the reaction Rh(acac)(CO)2* → Rh(acac)(CO)* + CO* on Rh(111) precovered with 11.4 Al per nm², 1.57 nm² cell, acac: acetylacetonate by harmonic transition-state theory on rev-vdW-DF2 (remark: this method missed its lab check on clean surfaces' barriers; the surface itself rearranges; a bond is so stretched that an adsorbate may be little more than its pieces; it may split as it lands; the layer has a lower arrangement that the search missed; the search may have missed a lower arrangement of the layer; may be too fast, as any rise to the separated fragments isn't counted) → 200 °C forward rate constant, log10(k/s⁻¹) 5.0, 300 °C forward rate constant, log10(k/s⁻¹) 6.3, 400 °C forward rate constant, log10(k/s⁻¹) 7.2
cross-layer Cl_SeV_Se complex in suspended monolayer 2H-MoSe2 by rev-vdW-DF2 (remark: a lower bound, as the guest's own compounds aren't counted; not checked against measurements) → neutral dopant formation energy in Mo-rich conditions with Cl2(g) as the Cl reference 0.92 eV, neutral dopant formation energy in Se-rich conditions with Cl2(g) as the Cl reference 2.77 eV
monoclinic HfO2 [#14], Ta incorporated on the Hf sublattice paired with an interstitial H atom, charge -1, spin 1/2, about C1 symmetry, nucleus: Hf with 7 O at 2.06 to 2.23 Å, 3.95 Å from the atom with the most spin by HSE06 (remark: hardly checked against measurements for such a metal; the isotropic part lacks core polarization) → A_iso(¹⁷⁷Hf) 6.55 MHz, ¹⁷⁷Hf anisotropic hyperfine parameter b (A∥ = a + 2b) 0.41 MHz
theta-Al2O3, Al vacancy, 4-fold O-coordinated Al site, mean distance 1.77 Å, total magnetic moment 3 μB for q = +2 and 2 μB for q = +1 by HSE06 (remark: the same atoms are lower as another defect; the spin is unsure; from an extrapolated curve; such barriers missed their lab check, and real ones can be far lower) → hole capture barrier Eb (classical, CCD, initial charge state q = +1) 0.30 eV, Eb (Marcus), hole capture, q = +1 0.32 eV
amorphous InZnO_x (In/Zn = 1/2), O atom (bonded to 3 In at 2.07 to 2.19 Å), melt-quench model no. 6, without defects by r²SCAN with semicore states (remark: such values missed their lab check; a learned potential made the glass) → ¹⁷O quadrupolar coupling constant C_Q 4.62 MHz
rupture of the Ga–O linkage of Ga(OH)2(H2O)–OSi(OH)3 (a molecular model of gallium silicate) on reaction with HF in water, 3 additional explicit waters, etchant concentration 1 mol/L, via initial coordination of the entering group to the metal by ωB97M-V/C-PCM//B3LYP-D4 (remark: this method missed its lab check; includes the metal's uptake of water; the metal may hold too few waters; forms with a further bridge, which can be much lower, were left out) → product-complex free energy at 25 °C, referenced to the free reactants -25.4 kJ/mol
amorphous In-Zn oxide (In:Zn = 1:5), Zn atom (bonded to 4 O at 1.91 to 2.05 Å) (the lower in coupling of 2 such), defect-free, quenched sample 4 by r²SCAN with semicore states (remark: such values missed their lab check; a learned potential made the glass) → electric quadrupole interaction constant C_Q(⁶⁷Zn) 20.4 MHz
one additional S atom incorporated in an amorphous WSi2 matrix, averaged over cells, excluding ZPE by PBEsol on rescaled r²SCAN geometries (remark: not checked against measurements; a most stable site has a host atom moved to another place, and a lower one may have been missed; for H in metallic glasses such barriers are mostly above the measured ones; a learned potential made the glass) → activation barrier for diffusion 3.22 eV